compound & system & method & shortest Al-Cu distance (adsorbate Al, surface Cu) [angstrom] & shortest bond between an Al atom of the adsorbate and an Al atom of the surface [angstrom] & shortest O-Al distance (adsorbate O, surface Al) [angstrom] & maximum C-C bond length within the adsorbate [angstrom] & adsorbate Al–O bond length [angstrom] & adsorbate C–O bond length [angstrom] \\
\hline
Al(dmap)Cl adsorbed on Al/Cu-terminated θ-CuAl2(101) & dmap: 1-dimethylamino-2-propoxide & rev-vdW-DF2 & 2.33 & 2.87 & 1.89 & 1.54 & 1.88 & 1.45 \\